- Mg3SSeTe (space group P3m1), (11-20) face, 8.6 Å thin film: LDA (remark: doubtful: it includes the strain energy of another functional's geometry) γ<sub>surf</sub> 0.47 J/m^2
- TiSn<sub>3</sub>S<sub>4</sub>TeSe<sub>3</sub> (space group R3m): PBE+rVV10L (remark: doubtful: it includes the strain energy of another functional's geometry) heat of formation -0.54 eV atom⁻¹
- Pb<sub>3</sub>C<sub>2</sub>Ge (space group P3m1): r2SCAN electronic density of states near the Fermi level (within about 0.4 eV) 0.218 states/eV per atom
- (1 0 0) ordered PtGe<sub>0.5</sub>Si<sub>0.5</sub> surface (space group Pmma), 9.9 Å thick film: PBE avg. NN distance r<sub>NN</sub> 2.466 angstrom, film thickness (nucleus to nucleus) 7.776 angstrom, minimum distance between any two atoms 2.422 angstrom
- rock-salt HfN (space group Fm-3m), (001) surface, 13.5 Å film: LDA work function φ 2.55 eV; vs experimental value: HfN (Fm-3m): work function = 3.7 eV
- BiSbTe<sub>3</sub> (space group C2/m): PBE+D3 atomic volume 34.0 Å³ per atom
- rock-salt KCl (space group Fm-3m), (001) surface, 18.7 Å film: LDA electron affinity χ 1.39 eV; vs experimental value: KCl (Fm-3m): electron affinity = 0.38 eV (single crystal, additively coloured crystal with K colloids, 300-450 C, assuming metal work function 2.2 eV, electronic conductivity temperature dependence)
- ordered Sc<sub>2</sub>Se<sub>0.5</sub>Te<sub>2.5</sub> (space group Cm): rVV10 length of lattice vector a 14.92 angstrom, unit cell dimension b 3.902 angstrom, length of lattice vector c 10.19 angstrom, calculated density 5.067 g/cc, avg. NN distance r<sub>NN</sub> 2.824 angstrom, conventional unit cell angle β 97.85 °
- MgGeN<sub>2</sub> (space group P3m1): PBEsol+D3 modulus of rigidity (Hill average) 65.54 GPa, VRH Young's modulus 168.8 GPa, stiffness matrix element C11 239.2 GPa, stiffness matrix element C12 94.47 GPa, stiffness matrix element C13 60.87 GPa, stiffness matrix element C33 279.5 GPa
- Li6Sb2Se3S3 (space group P1): PET-OMat-S (machine-learned potential) bulk modulus B<sub>0</sub> 20 GPa
- (11-20) CoCu surface (space group P-6m2), 8.6 Å thick film: PBEsol net spin moment 0.83 Bohr magnetons per atom
- HfS<sub>3</sub> (space group P2<sub>1</sub>/m), nanosheet, number of layers: 2: HSE06@PBE ionization potential 6.44 eV